Calculations on C4H12Br4FeAs (F-43m, no. 216) (at p = 1 GPa) with LDA yield a largest atomic spin magnetic moment of 3.534 Bohr magnetons and an orientationally averaged effective hole mass (harmonic average) of 1.058 m0. With r2SCAN+D3(BJ), we obtain for cyclododecasulfur (S) ((001)-plane biaxial strain: +1.5%) a longest S–X distance (X = first-shell neighbor) of 2.054 Å and an ε⊥ (normal to the (001) plane) of -0.547 %. With MS-B86bl, we obtain for MgIn2Se4 (P-42m, no. 111) an orientationally averaged effective hole mass (harmonic average) of 0.476 m0. Calculations on GeTe5 (Cmcm, no. 63) with r2SCAN+rVV10 yield a ΔEf of 0.2 eV atom⁻¹. Calculations on Sr2Rh2GeSi (P4mm, no. 99) ((001)-plane biaxial strain: -2%) with MS2 yield a theoretical energy gap of 0.0 eV. Calculations on YSc2InC (P4/mmm, no. 123) with PBEsol (remark: without LO-TO splitting) yield a top zone-centre optical mode of 449 cm⁻¹. Calculations on ScAsTe (P4/nmm, no. 129) with PET-OMAD-S (machine-learned potential) yield a ΔEf of -1.0 eV atom⁻¹. Calculations on Ti4VC2N3 (R3m, no. 160) with TM yield a reflectivity R(λ = 589 nm) of 41.81 %, a real refractive index (589 nm) of 2.101, a 589 nm extinction coefficient of 2.197, a real refractive index (193 nm) of 2.037 and a 193 nm extinction coefficient of 2.174. Calculations on Sc3VO6 (R3, no. 146) with SCAN yield an electronic density of states near the Fermi level (within about 0.2 eV) of 0.649 states/eV per atom, an electron spin polarization in an energy window around EF of 100 % and a largest atomic spin magnetic moment of 1.809 Bohr magnetons. Calculations on Ag2In5 (C2/m, no. 12) with HSE06 yield a theoretical energy gap of 0.0 eV. With rev-vdW-DF2, we obtain for InAlSb2 (R3m, no. 160) ((0001)-plane biaxial strain: -2%) (remark: without LO-TO splitting) a top zone-centre optical mode of 302 cm⁻¹. With rev-vdW-DF2, we obtain for IrRhZnAl (P42/mmc, no. 131) (remark: doubtful: it includes the strain energy of another functional's geometry) an E − E(F-43m ordering) of 13.58 meV/atom. Calculations on InBiSi2O7 (C2, no. 5) with r²SCAN yield a median optical transition energy of 9.369 eV. With r²SCAN, we obtain for Hf2Sn (I4/mmm) (+3% biaxial strain in the (001) plane) (remark: doubtful: the average over energy may be far from the value at the Fermi level itself, and can even change the other way) an electronic density of states near the Fermi level (within about 0.2 eV) of 0.471 states/eV per atom. With r²SCAN, we obtain for TaPd3 (Pmmn, no. 59) an incompressibility of 226 GPa. With PBEsol, we obtain for CrSb2 (Pnn2, no. 34) (under uniaxial strain of +1% in the [100] direction) a longest Cr–X distance (X = first-shell neighbor) of 2.692 Å and an average transverse strain of -0.331 %. With HSE12s+SOC, we obtain for IrNiCu2 (C2/m, no. 12) ((100)-plane biaxial strain: +1%) a theoretical energy gap of 0.0 eV. With SevenNet-0 (machine-learned potential), we obtain for BaSbH (P1, no. 1) a ΔEf of -0.6 eV atom⁻¹. Calculations on Au6ZnGa (Pmmm, no. 47) with vdW-DF3-opt2 (remark: doubtful: it includes the strain energy of another functional's geometry) yield an E − E(Fmmm ordering) of -0.033 meV/atom. Calculations on Mo4Ni (Fmmm, no. 69) with SOGGA yield a V/N of 14 Å³ per atom. Calculations on FeCoNi6 (Cmcm) (+1% biaxial strain in the (010) plane) with r²SCAN yield a V/N of 11 Å³ per atom. With BEEF-vdW, we obtain for Hf2IrRhCo2Ga2 (P-4m2, no. 115) a magnetic moment of 0.3 Bohr magnetons per atom. With r²SCAN, we obtain for CoNiGeSi (Pm, no. 6) an electronic density of states near the Fermi level (within about 0.2 eV) of 0.315 states/eV per atom. Calculations on Ti3Nb3Pb2 (R32) with LDA yield an electronic density of states near the Fermi level (within about 0.2 eV) of 1.542 states/eV per atom and a largest atomic spin magnetic moment of 0.000 Bohr magnetons.